According to transition-state theory on HSE06-D3(BJ)//r²SCAN+rVV10 with a ωB97M-V cluster correction, the reaction SiH3(g) + H* → SiH4(g) (abstraction by a radical) at a surface Si atom at a step's edge on H/Si(001)-(2×1) with unrebonded SB-type steps (cell cross-section 4.73 nm² parallel to the surface) (remark: r2SCAN+rVV10 missed its lab check on barriers; a barrierless path may exist) has a log10 r (r in s⁻¹ per free site), from the gas phase at 1 Torr and 400 °C of 4.4, a log10 r (r in s⁻¹ per free site), from the gas phase at 1 Torr and 600 °C of 4.3, a log10 r (r in s⁻¹ per free site), from the gas phase at 1 Torr and 800 °C of 4.2 and a log10 r (r in s⁻¹ per free site), from the gas phase at 1 Torr and 1000 °C of 4.3. According to transition-state theory on ωB97M-V//r²SCAN+rVV10, the reaction O-AlCl2* + H → O-AlCl* + HCl (ligand's removal by a hydrogen atom; following O-H* + AlCl3 → O-AlCl2* + HCl; the grafted Al is bonded to one O and one OH of the surface) on hydroxylated (101) surface of α-cristobalite SiO2, 4.9 OH nm⁻², all single silanols (cell cross-section 1.63 nm² parallel to the surface) (remark: not checked against measurements) has a log10 r (r in s⁻¹ per free site), from the gas phase at 1 Torr and 100 °C of -12.5, a log10 r (r in s⁻¹ per free site), from the gas phase at 1 Torr and 200 °C of -8.7, a log10 r (r in s⁻¹ per free site), from the gas phase at 1 Torr and 300 °C of -6.3 and a log10 r (r in s⁻¹ per free site), from the gas phase at 1 Torr and 400 °C of -4.6.